Computed values

Calculations on Y2ZrCu6 in P6/mmm with PET-OMat-S (machine-learned potential) yield a formation energy per atom of -0.18 eV per atom.

With BLYP, we obtain for Mo2RhCo in P4/mmm (remark: doubtful: it includes the strain energy of another functional's geometry) a formation energy per atom of -0.01 eV per atom.